Simulation summary

We ran HISS on Hf2AlN3 (Immm) and found that its density of states within about 0.2 eV of the Fermi level is 0.185 states/eV per atom.

When L21 TiCo2Mn is calculated with PBEsol+SOC, the density of states within about 0.2 eV of the Fermi level is 0.531 states/eV per atom, the largest spin moment on one atom is 3.097 μB and the largest orbital moment on one atom, in size is 0.044 μB.

We ran WC on CuLa2Si (Fm-3m, No. 225) and found that its density of states within about 0.2 eV of the Fermi level is 0.897 states/eV per atom and its mean Fermi velocity is 2.688 10⁵ m/s.

We ran vdW-DF3-opt2 on CoPtO2 (R-3m, No. 166) (under 15 GPa pressure) and found that its density of states within about 0.2 eV of the Fermi level is 0.137 states/eV per atom.